Q: What does RPBE on rescaled r2SCAN geometries give for a freestanding NW (wire axis ∥ [001], D = 0.77 nm) of molybdenum silicide MoSi2 [I4/mmm] (modeled as a periodic Mo9Si18 cell of 27 atoms)?
A: The density of states at the Fermi level is 0.585 states/(eV atom).

Q: What does a collision-limit estimate on CCSD(T)//PBE0-D3(BJ) give for the gas-phase reaction SnH2(CO) → SnH2 + CO (remark: not checked against measurements)?
A: The upper-limit estimate of log10(k∞ / s⁻¹) at T = 200 °C is 12.2 and the upper-limit estimate of log10(k∞ / s⁻¹) at T = 300 °C is 12.8.